First-principles data

* cubic RuV7 (space group No. 229): r²SCAN bulk elastic modulus 214 GPa
* monoclinic Cu2La2O5 (space group No. 12): r²SCAN bulk elastic modulus 126 GPa
* tetragonal PdIrCa2N (space group No. 123): r²SCAN bulk elastic modulus 93 GPa
* rhombohedral Y8SiSe3S3 (space group No. 166): r²SCAN bulk elastic modulus 78 GPa
* CuCr4Se8 (space group F-43m): r²SCAN bulk elastic modulus 58 GPa
* monoclinic Zn2O2F4 (space group No. 12): r2SCAN+rVV10 bulk elastic modulus 34 GPa
* monoclinic MgBi2O5 (space group No. 14): r²SCAN bulk elastic modulus 72 GPa
* orthorhombic Ir2WTa (space group No. 51): r²SCAN bulk elastic modulus 322 GPa
* triclinic W3ZnK4O12 (space group No. 2): r²SCAN bulk elastic modulus 31 GPa
* monoclinic KYP4O12 (potassium yttrium polyphosphate) (space group No. 15): r²SCAN bulk elastic modulus 38 GPa
* tetragonal ZnMoNbHf (space group No. 99): r²SCAN bulk elastic modulus 155 GPa
* cubic Ga4Co4Ca3 (space group No. 217): r²SCAN bulk elastic modulus 75 GPa